First-principles data

ZnHg3P8 in C2/m, no. 12, under biaxial strain of +0.75% in the (100) plane by r2SCAN+D3(BJ) (remark: doubtful: a label or description may not fit the structure that was computed) -> length of lattice vector a 9.479 Å, unit-cell parameter c 7.862 Å, calculated density 6.287 g/cm^3, out-of-plane strain ε⊥ for the (100) orientation -0.471 %
Hf2TiSe6 in C2/m, no. 12, [010] axis strained uniaxially by +0.5% by HSE06+D3 -> length of lattice vector a 14.06 Å, b lattice parameter 3.694 Å, unit-cell parameter c 8.941 Å, calculated density 6.604 g/cm^3, average nearest-neighbor distance 2.598 Å, shortest Se–neighbor distance in the first coordination shell 2.554 Å